Simulation summary

Q: What does DFT-PBEsol give for C6Ge6Si3Sn [Pm, #6] (-1% biaxial strain parallel to (001))?
A: The atomic volume is 13.8 Å³/atom.

Q: What does DFT (LDA) give for CoPd5 [C2/m, #12]?
A: The net magnetic moment μ is 0.59 μB/atom.

Q: What does WC give for Cd2Co2La4Zn [Pm, #6] (+3% biaxial strain parallel to (001))?
A: The calculated bandgap is 0.00 eV.

Task: estimate the DFT-PBEsol result for Mg2SnSiN4 [I-4] (+1% uniaxial strain along [001]).
Answer: strain energy Es 0.303 meV/atom and uniaxial stress (+ tensile, − compressive) 0.853 GPa

Task: estimate the r²SCAN+D3(BJ) result for Zr3S2Se2Te2 [P-3m1] (+1% biaxial strain in the (0001) plane).
Answer: strain energy Es 1.581 meV/atom and mean in-plane stress (negative in compression) 1.108 GPa

Q: What does DFT-r2SCAN give for PdSn6 [P4/mmm, #123]?
A: The formation energy is 0.04 eV/atom.

Task: estimate the LDA (VWN) result for Ni2TaZn [P4/mmm, #123].
Answer: near-Fermi-level density of states (DOS, window half-width ≈ 0.2 eV) 0.591 states/eV per atom

Q: What does DFT-PBEsol give for CdPb3SSe3 [Imm2, #44] (-1% strain applied along the [100] axis)?
A: The CBM effective mass is 0.17 m_0.

Q: What does HSE06@PBE give for KLaO6Sn2 [I-42m, #121] (-2% biaxial strain parallel to (001))?
A: The calculated bandgap is 3.67 eV.

Task: estimate the SCAN result for GeH6Sr [Fm-3m, #225] (remark: doubtful).
Answer: hole effective mass (harmonic mean over directions) 0.906 m_0

Task: estimate the MACE-MPA-0 (machine-learned potential) result for GePb3Sn4 [P3m1, #156].
Answer: formation energy 0.14 eV/atom

Task: estimate the OFR2 result for BaHfP2 [R-3m, #166].
Answer: near-Fermi-level density of states (DOS, window half-width ≈ 0.2 eV) 0.156 states/eV per atom and Fermi velocity averaged over the Fermi surface 5.200 10⁵ m/s